First-principles data

With HSE, we obtain for BeHg3S2Se2 (Fmm2, orthorhombic) (under biaxial strain of +2% in the (001) plane, other dimensions fixed) a calculated minimum direct band gap of 0.975 eV, a total energy per atom referenced to zero strain of 7.476 meV atom⁻¹ and an average of the two in-plane principal stresses (tension taken as positive) of 2.381 GPa.
With HSE06+D3, we obtain for HgPtCl6 (C2/m, monoclinic) (+3% uniaxial deformation along [001], cell otherwise fixed) a calculated minimum direct band gap of 2.568 eV, a total energy per atom referenced to zero strain of 2.312 meV atom⁻¹ and a σ (uniaxial, tension positive) of 1.034 GPa.
Calculations on ZnPb4S2Te3 (R3m) with DFT-LDA yield a calculated minimum direct band gap of 0.694 eV.
Calculations on HfSiC2 (P63mc) (at 7.5 GPa) with TASK yield a calculated minimum direct band gap of 1.673 eV.